Li2AgHF2 (P-3m1, #164), (0001) in-plane biaxial strain of -0.75%
functional: GGA-PBE
remark: doubtful
average DOS within approximately ±0.2 eV of the Fermi level: 0.059 states/eV per atom

In5AlP6 (P-4m2), +1.2% uniaxial strain along [001]
functional: GGA-PBE
⟨ε⊥⟩: -0.416 %